DFT results

SCAN+rVV10 run on MgRh3B (C2), Cd_Mg, 1 in 6 finished: DOS near EF (about ±0.4 eV) = 0.626 states/eV per atom
BLYP run on La3Pt4Ge2 (C2/m), neutral Vac_La (site 1 of 2), 27-atom cell, from the pure elements (remark: doubtful: it includes the strain energy of another functional's geometry) finished: formation enthalpy = 3.26 eV
r²SCAN run on CsMo3Te3 (P63/m) finished: E_form = -0.62 eV per atom
PET-OMat-S (machine-learned potential) run on Ca2AlGeAs (P-1), Pb substituting for As, 1 in 6 finished: substitution energy E_sub = 2.29 eV
GGA-PBEsol run on Cd5S2Se3 (R3m), (11-20) surface, 4.2 Å film finished: EA = 3.84 eV
DD-RSH-CAM run on cristobalite-type PNO (I2_12_12_1), neutral O_i, 48-atom cell finished: theoretical widest DOS gap near the Fermi level EF = 8.770 eV, theoretical energy separation between the highest filled and lowest empty states = 8.770 eV
SCAN+rVV10 run on LaNbO4 (Cmc2_1), (010)-oriented surface, 14.6 Å film finished: EA = 3.02 eV
PBEsol+DMFT run on AgCrP2S6 (P2/c), freestanding sheet, 2 layers (remark: not the ground state) finished: largest long-lived d-shell local moment in the paramagnetic state = 3.144 μB, maximum equal-time d-shell moment = 3.350 μB
HISS+SOC run on CsGaCl3 (P-1), (010) surface, 13.3 Å film finished: ionization energy = 6.93 eV
HSE12+SOC run on Al2AsBi (I-42d), (110)-oriented surface, 10.6 Å film finished: ionization energy = 5.01 eV
GGA-PBEsol run on La2Y2Sb3Bi (I4/mmm) finished: E_form = -1.14 eV per atom
HSE03 run on TiV3 (P4/nmm), (101) surface, 8.7 Å film (remark: doubtful: it includes the strain energy of another functional's geometry) finished: surface energy γ = 2.44 J/m2